Calculated properties

Within LAK, YSc2AlN4 (Pm, #6) (cell parameters taken from YGa2AlN4) is found to have a harmonic mean of the directional hole effective masses of 1.597 mₑ.

Within rev-vdW-DF2, GaB3N2P2 (P3m1) (on the lattice of AlB3N2P2) is found to have a harmonic mean of the directional hole effective masses of 1.061 mₑ.

MgSn3Cd2O6 (P4mm, #99) (pressure: 3 GPa) was studied in rev-vdW-DF2, where its harmonic mean of the directional hole effective masses equals 0.782 mₑ.

ScAlN2 (Cm) (-1.5% uniaxial strain along [001]) was studied in DFT (r2SCAN), where its harmonic mean of the directional hole effective masses equals 0.959 mₑ, its E(ε) − E(0) equals 0.536 meV/atom and its axial stress under uniaxial loading (tensile positive) equals -0.771 GPa.